We ran PBE0 on WMoTe4 (P-6m2) and found that its theoretical band gap is 1.80 eV. When Ga5AlP5As (Cm) (at 1 GPa) is calculated with LDA, the lattice constant a is 12.90 Å, the lattice constant b is 3.815 Å, the lattice constant c is 10.86 Å, the density is 4.183 g/cm³, the mean distance to the nearest neighbour is 2.289 Å and the shortest distance from As to its first shell of neighbours is 2.314 Å.